With HSE, we obtain for C_N in a-N-Si (42.9 at.% Si, balance N) (mean over sites) (remark: this method missed its lab check in oxides; a learned potential made the glass) an ε_vert(0→-1) − E_VBM of 2.74 eV, an EC − Et, vertical transition 0 → -1 of 1.47 eV, an ε_vert(-1→0) − E_VBM of 0.82 eV and an EC − Et, vertical transition -1 → 0 of 3.41 eV.

Calculations on amorphous Co85B15 with r²SCAN (remark: a learned potential made the glass) yield a mass per unit volume of 8.528 g cm⁻³, a mean coordination number of 12.31, an avg. bond length of 2.431 Å and a ΔE_form of 0.063 eV per atom.

Calculations on a-AlSiOxNy (Al:Si = 65:35, O:N = 93:7) with r²SCAN (remark: a learned potential made the glass) yield a DC dielectric constant of 7.100.

Calculations on a-Ta₀.₇₇Si₀.₂₃O₂.₃₈₅ with r²SCAN+rVV10 (remark: a learned potential made the glass) yield a harmonic phonon specific heat at 500 K of 0.393 J g⁻¹ K⁻¹ and a harmonic phonon specific heat at 600 K of 0.410 J g⁻¹ K⁻¹.